{"formula": "In5Te", "sg": "Cm", "xc": "DFT (r2SCAN)", "ΔE_hull [meV atom⁻¹]": 84}
{"formula": "CoNi4Rh2Ir", "sg": "P2/m", "xc": "DFT (r2SCAN)", "modulus of the iridium nuclear quadrupole coupling e²Qq/h [MHz]": 98.5, "highest nuclear quadrupole resonance frequency of iridium [MHz]": 56.7}
{"formula": "Ir3 La2 Ru1 Si4", "sg": "P-4m2", "xc": "DFT (r2SCAN)", "modulus of the ruthenium nuclear quadrupole coupling e²Qq/h [MHz]": 16.3, "highest nuclear quadrupole resonance frequency of ruthenium [MHz]": 4.89}
{"formula": "Ac1 Ba1 Cr1 O4", "sg": "I4mm", "xc": "r2SCAN+SOC", "anisotropy constant K [MJ/m³]": -0.061, "anisotropy energy E_ani [meV per magnetic atom]": -0.039}
{"formula": "LiNb3O8", "sg": "P21/c", "case": "holes", "xc": "HSE06+SOC", "thermoelectric power at room temperature and a carrier density of 1e+21 cm⁻³ [μV K⁻¹]": 115}
{"formula": "ordered Mg0.5Hg0.5Se0.5S0.5", "sg": "R3m", "xc": "r2SCAN+rVV10", "principal EFG component Vzz at the Hg site [×10²¹ V/m²]": -3.11, "EFG asymmetry parameter η at the Hg site": 0.00}
{"formula": "HfSi2 on CdTe(001)", "xc": "r2SCAN with HSE06 band edges", "remark": "this method failed a lab check: a barrier's change between two contacts on one III–V crystal; this method failed a lab check: a barrier's change between two nitrides or other such compounds on Si or Ge", "ΦBn [eV]": 0.53, "ΦBp [eV]": 0.72}
{"formula": "beta-AgI", "sg": "P6_3mc", "case": "based on the r²SCAN-rVV10 crystal structure", "xc": "G₀W₀@PBE", "calculated smallest direct gap [eV]": 2.87, "experimental value": "band gap 2.8 eV (wurtzite, 300 K)"}
{"formula": "Bi4 O11 V2", "sg": "P-1", "case": "vanadium self-interstitial", "xc": "r2SCAN with HSE06 band edges", "remark": "further charges may be stable", "E_CBM - E(+5/+4) [eV]": 1.01, "E(+4/+3) - E_VBM [eV]": 2.32, "E_CBM - E(+4/+3) [eV]": 0.99, "E(+3/+1) - E_VBM [eV]": 2.35, "E_CBM - E(+3/+1) [eV]": 0.95}
{"formula": "As2 Cs1 K1 P1", "sg": "Fmmm", "xc": "r2SCAN+rVV10 shifted to the HSE06 gap", "index of refraction at 589 nm": 1.79}
{"formula": "CdSnxSi1−xAs2 (x = 0.75)", "sg": "I-42d", "case": "random mixed crystal", "xc": "hybrid DFT (HSE06)", "calculated electronic band gap [eV]": 0.50}
{"formula": "S1 Te1", "sg": "P1", "xc": "HSE06+SOC", "undoped σ/τ along the least conducting axis at 600 K [×10¹⁸ per Ω m s]": 8.6e-06}
{"formula": "Ge1 Pd1", "sg": "P6_3/mmc", "xc": "DFT (r2SCAN)", "visible light transmittance of a 10 nm film [%]": 29}
{"formula": "Eu6 H26 Mg7", "sg": "C2/m", "xc": "r2SCAN+U", "Curie transition temperature [K]": 18, "TMF [K]": 27, "asymptotic Curie temperature [K]": 25, "spin wave (SW) bandwidth WSW [meV]": 3.2, "spin wave stiffness parameter Dsw [meV Å²]": 4.7, "micromagnetic exchange stiffness [pJ/m]": 0.18}
{"formula": "Au4 Ca1 Cu2", "sg": "I4/mmm", "xc": "DFT (r2SCAN)", "principal EFG component Vzz at the Au site [×10²¹ V/m²]": 19.4, "EFG asymmetry parameter η at the Au site": 0.24, "modulus of the gold nuclear quadrupole coupling e²Qq/h [MHz]": 257, "highest nuclear quadrupole resonance frequency of gold [MHz]": 130}
{"formula": "sillenite-type Bi12GeO20(100) on HfO2(001) (Pbca)", "xc": "r2SCAN+rVV10 with HSE06 band edges", "remark": "this method missed its lab check", "conduction band offset Ec(Bi12GeO20) − Ec(HfO2) [eV]": -1.70}
{"formula": "perovskite SrTaO2N", "sg": "I4/mcm", "xc": "HSE06+SOC", "undoped Seebeck coefficient at 900 K in the density-of-states scattering model [μV K⁻¹]": 65}
{"formula": "Co1 Cr1 Mn2 N1", "sg": "P4/mmm", "xc": "r2SCAN+SOC", "anisotropy constant K [MJ/m³]": -0.11, "anisotropy energy E_ani [meV per magnetic atom]": -0.011}
{"formula": "Ag2 Au1 Ba1", "sg": "R-3m", "xc": "DFT (r2SCAN)", "principal EFG component Vzz at the Au site [×10²¹ V/m²]": 26.6, "EFG asymmetry parameter η at the Au site": 0.00, "modulus of the gold nuclear quadrupole coupling e²Qq/h [MHz]": 351, "highest nuclear quadrupole resonance frequency of gold [MHz]": 176}
{"formula": "Rb2CuIrCl6", "sg": "P-3m1", "xc": "r2SCAN+rVV10", "principal EFG component Vzz at the Ir site [×10²¹ V/m²]": 1.79, "EFG asymmetry parameter η at the Ir site": 0.00, "modulus of the iridium nuclear quadrupole coupling e²Qq/h [MHz]": 35.3, "highest nuclear quadrupole resonance frequency of iridium [MHz]": 17.6}
{"formula": "In1 Te1", "sg": "R-3m", "case": "F_{Te} defect", "xc": "DD-RSH-CAM", "E(+1/-1) - E_VBM [eV]": 0.41, "E_CBM - E(+1/-1) [eV]": 0.76}
{"formula": "Au1 Ge1 P3 Si1", "sg": "Cm", "case": "Au-197 Moessbauer spectrometry", "xc": "DFT (r2SCAN)", "electric quadrupole splitting at the gold nucleus [mm/s]": -0.52, "principal EFG component Vzz at the Au site [×10²¹ V/m²]": -4.77, "EFG asymmetry parameter η at the Au site": 0.48}
{"formula": "interface between TixSi1−xO2 (x = 0.9) and 4H-SiC", "xc": "DFT (r2SCAN)", "remark": "a learned potential made the glass", "ρ (insulator) [g/cc]": 2.977, "optical dielectric constant of the insulator": 4.015}
{"formula": "B2 Ir3 Sm1", "sg": "P6/mmm", "xc": "hybrid DFT (HSE06)", "intrinsic thermopower at room temperature [μV K⁻¹]": -5, "intrinsic thermopower at 600 K [μV K⁻¹]": -10, "intrinsic thermopower at 900 K [μV K⁻¹]": -15}
{"formula": "Y6AuTe2", "sg": "P-62m", "xc": "r2SCAN+rVV10", "principal EFG component Vzz at the Au site [×10²¹ V/m²]": 28.7, "EFG asymmetry parameter η at the Au site": 0.00, "modulus of the gold nuclear quadrupole coupling e²Qq/h [MHz]": 380, "highest nuclear quadrupole resonance frequency of gold [MHz]": 190}
{"formula": "Al2 Cd1 S3 Se1", "sg": "P1", "xc": "DFT (r2SCAN)", "Cd RMS displacement per axis at 298 K [Å]": 0.122, "Al RMS displacement per axis at 298 K [Å]": 0.100, "Se RMS displacement per axis at 298 K [Å]": 0.104, "S RMS displacement per axis at 298 K [Å]": 0.106}
{"formula": "KHg2InSe4", "sg": "I222", "xc": "r2SCAN+rVV10", "principal EFG component Vzz at the Hg site [×10²¹ V/m²]": -61.6, "EFG asymmetry parameter η at the Hg site": 0.12}
{"formula": "C3 Cr2 La2", "sg": "C2/m", "xc": "DFT (r2SCAN)", "maximum magnon velocity [km/s]": 58}
{"formula": "Cl8 Na3 Tl3 V1", "sg": "R-3m", "xc": "r2SCAN+SOC", "anisotropy constant K [MJ/m³]": -0.011, "anisotropy energy E_ani [meV per magnetic atom]": -0.027}
{"formula": "LiTaO2", "sg": "P63/mmc", "xc": "r2SCAN+SOC", "intrinsic carrier concentration at 900 K [cm^-3]": 1.2e+15}
{"formula": "As1 La3 S6", "sg": "Cmc2_1", "xc": "r2SCAN+SOC", "undoped Seebeck coefficient at 900 K in the density-of-states scattering model [μV K⁻¹]": 310}
{"formula": "Fe1 Ge2 In3 Y3", "sg": "P-62m", "xc": "r2SCAN+SOC", "anisotropy constant K [MJ/m³]": 0.034, "anisotropy energy E_ani [meV per magnetic atom]": 0.042}